DFT results

At the transition-state theory on ωB97M-V//r2SCAN+rVV10 level, GeH4 adsorbed on amorphous SiO2 with 4.1 OH per nm² (1.45 nm² cell) (remark: not checked against measurements; one patch of a glass that a learned potential made; the reference surface relaxed to a lower form; the slab has a lower form) shows a Arrhenius activation energy of molecular desorption (250 °C) of 0.25 eV, a log10 of the rate constant of molecular desorption in s⁻¹ (150 °C) of 11.2, a log10 of the rate constant of molecular desorption in s⁻¹ (250 °C) of 11.8, a log10 of the rate constant of molecular desorption in s⁻¹ (350 °C) of 12.2 and a log10 of the rate constant of molecular desorption in s⁻¹ (450 °C) of 12.4.